{"compound": "platinum silicide (PtSi)", "space_group": "P4/nmm", "method": "OFR2", "density of states N(E) averaged over approximately EF ± 0.2 eV [states/eV per atom]": 0.138}